{"formula": "triclinic Ca₃RhZn₃", "sg": "#2", "case": "Cu replacing Zn (3-fold site), substitution level 1/12", "xc": "GGA-PBEsol", "density of states within about 0.4 eV of the Fermi level [states/eV per atom]": 0.603}
{"formula": "tetragonal Sr₂Pt₄Zn₃Ga", "sg": "#115", "case": "neutral Pt antisite on the Zn site (5-fold site), periodic cell with 30 atoms", "xc": "HSE06", "density of states within about 0.4 eV of the Fermi level [states/eV per atom]": 0.276}
{"formula": "rhombohedral Mg₂PtGaO₆", "sg": "#146", "case": "neutral Mg vacancy (site 1 of 2), periodic cell with 40 atoms", "xc": "r²SCAN", "remark": "doubtful: the average over energy may be far from the value at the Fermi level itself, and can even change the other way", "density of states within about 0.4 eV of the Fermi level [states/eV per atom]": 0.483}
{"formula": "tetragonal Fe₆CoPt", "sg": "#139", "xc": "MS-PBEl", "density of states within about 0.4 eV of the Fermi level [states/eV per atom]": 0.516, "spin polarisation near the Fermi level [%]": -35.20, "largest spin moment on one atom [μB]": 2.833}
{"formula": "CaF2-type NiSi₂", "case": "Be replacing Ni, substitution level 1/8", "xc": "LDA", "density of states within about 0.4 eV of the Fermi level [states/eV per atom]": 0.284}
{"formula": "A15 V3Pd", "sg": "Pm-3n", "case": "Ag substituting for V, 1 in 24", "xc": "HSE06", "density of states within about 0.4 eV of the Fermi level [states/eV per atom]": 0.761}
{"formula": "monoclinic PdHF₆", "sg": "#12", "case": "neutral F vacancy (2-fold site), periodic cell with 32 atoms", "xc": "HSE06+D3(BJ)", "density of states within about 0.4 eV of the Fermi level [states/eV per atom]": 0.258}
{"formula": "orthorhombic RuB₂", "xc": "rSCAN", "density of states within about 0.4 eV of the Fermi level [states/eV per atom]": 0.231}
{"formula": "orthorhombic MgHf₃Ti₂Ni₆", "sg": "#71", "xc": "r²SCAN", "density of states within about 0.4 eV of the Fermi level [states/eV per atom]": 0.781, "energy of mixing from MgTi5Ni6 and MgHf5Ni6 in the Immm structure [meV/atom]": -3.589}
{"formula": "tetragonal CaPt₇Bi₂P₂", "sg": "#139", "xc": "r2SCAN+SOC", "density of states within about 0.4 eV of the Fermi level [states/eV per atom]": 0.357}
{"formula": "trigonal ordered Ga₁.₅Al₁.₅N₂As", "sg": "#156", "case": "neutral Ga vacancy (next to 4 N), periodic cell with 36 atoms", "xc": "r2SCAN+SOC", "density of states within about 0.4 eV of the Fermi level [states/eV per atom]": 0.095}
{"formula": "triclinic Re₃P₄", "sg": "#2", "xc": "TM", "density of states within about 0.4 eV of the Fermi level [states/eV per atom]": 0.403}